{"formula": "polar orthorhombic HfO2", "sg": "Pca2_1", "case": "complex of F substituting for O and F substituting for O, charge -1, spin 1/2, on the O site with 3 Hf at a mean 2.10 Å and the O site with 4 Hf at a mean 2.18 Å, about C1 symmetry, nucleus: O with 3 Hf at 2.02 to 2.18 Å, 2.18 Å from the atom with the most spin", "xc": "PBEsol on HSE06 geometries", "remark": "this charge is never the stable one; the electron may be partly the host's own", "isotropic ¹⁷O HFCC [MHz]": -10.8, "A_dip(¹⁷O) (A∥ = A_iso + 2A_dip) [MHz]": -3.05, "¹⁷O quadrupole coupling constant [MHz]": 1.58, "net spin within the atom's Voronoi cell [electrons]": 0.047}
{"formula": "gaseous SbMe(NHtBu)", "case": "name: (tert-butylamido)(methyl)antimony", "xc": "ωB97M-V//ωB97X-D3(BJ)", "remark": "not checked against measurements", "adiabatic electron affinity [eV]": 0.92}
{"formula": "C_B-doped cubic BN (F-43m) at 1.56% B-site occupancy (1.3×10^21 cm^-3)", "case": "ordered neutral dopants, r2SCAN lattice parameters of the pristine host, site symmetry 3m, spin-orbit coupling neglected", "xc": "r2SCAN", "remark": "not checked against measurements", "theoretical centre of gravity of the majority-spin impurity band in the band gap above the top of the valence band [eV]": 3.38, "theoretical in-gap impurity band minimum above the VBM (majority spin) [eV]": 3.18, "theoretical energy from the top of the valence band to the top of the majority-spin impurity band within the bandgap [eV]": 3.46, "fractional occupancy f of the majority-spin impurity band within the gap [%]": 100, "C-projected weight of the in-gap impurity band (majority spin) [%]": 45, "contribution from the neighbours of C to the impurity band in the band gap (majority spin) [%]": 33}
{"formula": "interstitial hydrogen in amorphous indium aluminum zinc oxide (In:Al:Zn = 3:1:2)", "case": "site-averaged", "xc": "DD-PBE0", "remark": "a learned potential made the glass; not checked against measurements", "Em,min for one proton hop to another O, q = +1 [eV]": 0.70}
{"formula": "Si(100)-2×1 surface saturated with H–Si–Si–OH dimers, all oriented the same way within a row", "case": "C atom (bonded to 3 H and N; one of 4 alike) of intact adsorbed Hf(NEtMe)4, adsorbed at an areal density of 0.42/nm²", "xc": "r2SCAN+rVV10", "remark": "the surface is metastable, as it has a lower form; at best metastable, as a reacted form is lower", "minimum C–H bond length [Å]": 1.09, "length of the longest carbon–hydrogen bond [Å]": 1.10, "C-N bond distance [Å]": 1.46, "z − z(top heavy atom of the adsorbate-free surface) [Å]": 2.0}
{"formula": "a-InGaZnO (In:Ga:Zn = 3:2:1)", "case": "O atom (bonded to 2 Ga and 1 Zn; 2.86 Å from the defect) at interstitial H (charge -1; as H on metal; nearest metals Zn at 1.7 Å, In at 1.8 Å, In at 2.6 Å, In at 3.3 Å and Ga at 3.7 Å)", "xc": "HSE06 on r2SCAN geometries", "remark": "such values missed their lab check; a learned potential made the glass; usually not the lowest form at this charge", "¹⁷O C_Q [MHz]": 5.16}
{"formula": "ordered Hf0.5Zr0.5O2", "sg": "Pc", "case": "complex of F substituting for O and Ta substituting for Hf, polar orthorhombic phase, Hf and Zr in alternate (001) planes, charge -1, spin 1/2, on the O site with 2 Hf and 2 Zr at a mean 2.19 Å, about C1 symmetry, nucleus: O with 1 Hf at 2.09 Å, 1 Ta at 2.09 Å and 1 Zr at 2.13 Å, 2.09 Å from the atom with the most spin", "xc": "r2SCAN on HSE06 geometries", "remark": "this charge is never the stable one; in a test radical the isotropic part was over 25% off the all-electron value", "isotropic ¹⁷O HFCC [MHz]": -15.8, "A_dip(¹⁷O) (A∥ = A_iso + 2A_dip) [MHz]": -5.99}
{"formula": "tetragonal perovskite PbTiO3", "case": "vanadium substituting for Ti", "xc": "r2SCAN", "unpaired-electron count n_unp at a net charge of +1": 0.0, "unpaired-electron count n_unp at a net charge of 0": 1, "V local moment for q = 0 (PAW sphere) [μ_B]": 0.94}
{"formula": "otherwise H-passivated Ge(001)-2×1 surface", "case": "reaction Si2H6(g) → SiH3* + SiH3* (dissociative adsorption; SiH3 goes to the Ge atom and SiH3 to the Ga atom) at the two atoms of one dimer (bare Ge and bare Ga), surface cell area 2.56 nm²", "xc": "transition-state theory on r2SCAN+rVV10", "remark": "this method missed its lab check on barriers", "log10(rate/s⁻¹) per free site from the gas at 1 Torr, 300 °C": 0.4, "log10(rate/s⁻¹) per free site from the gas at 1 Torr, 400 °C": 0.7, "log10(rate/s⁻¹) per free site from the gas at 1 Torr, 500 °C": 0.9, "common logarithm of the rate constant in s⁻¹ for the adsorbed reactant to cross the barrier at 300 °C": 7.4, "common logarithm of the rate constant in s⁻¹ for the adsorbed reactant to cross the barrier at 400 °C": 8.2, "common logarithm of the rate constant in s⁻¹ for the adsorbed reactant to cross the barrier at 500 °C": 8.7}
{"formula": "wurtzite ZnO with Na on 8.33% of the cation sites and Al on 8.33% of the cation sites", "case": "stress-free, one quasi-random Zn40Na4Al4O48 cell, lowest unconstrained path found for polarization reversal in 48 formula units", "xc": "LDA", "remark": "not checked against measurements", "ΔEsw (switching barrier) [meV per formula unit]": 53.3}
{"formula": "4H-SiC", "case": "complex of B substituting for C and Mg substituting for Si, C(h) and Si(h) sites, total moment 0 μB at q = +3 and 1 μB at q = +2, metastable geometry at q = +2", "xc": "HISS", "remark": "it has rearranged away from the named sites; the same atoms are lower as another defect; one charge is never the lowest (negative U); such barriers missed their lab check, and real ones can be far lower", "ΔEb for e⁻ capture (Marcus), initial charge state +3 [eV]": 1.06, "classical hole capture barrier at charge +2 from the configuration coordinate diagram [eV]": 0.51, "Marcus barrier for valence-band hole capture by the +2 charge state [eV]": 0.48}
{"formula": "cubic Al", "sg": "Fm-3m", "case": "Ti-O pair (Ti on Al's site and interstitial O), 108-atom host supercell", "xc": "PBEsol on rescaled r2SCAN geometries", "remark": "not checked against measurements; the interaction reaches far, so further shells and periodic images may matter", "binding energy of the lowest-energy configuration found (positive = attractive) [eV]": 0.093}